Calculated properties

NbC in contact with AlN(000-1) by r2SCAN with HSE06 band edges (remark: this method failed its lab check) -> n-type SBH 3.00 eV, p-type SBH 2.61 eV
R-3m Ca2AsI(10-14)/Pm-3m RbAu(110) stack by r2SCAN+rVV10 with HSE06 band edges -> valence-band offset (Ca2AsI minus RbAu) -0.63 eV, conduction-band offset (Ca2AsI minus RbAu) 1.30 eV
TiSi in contact with Si(110), with Hf segregation by r2SCAN with HSE06 band edges (remark: this method failed its lab check) -> n-type SBH 0.46 eV, p-type SBH 0.66 eV
Cmcm TiSi2(001) grown on C2/m HgCdO2(11-1) by r2SCAN+rVV10 -> smallest cross-interface atomic separation 1.64 Å, interface dipole -0.31 eV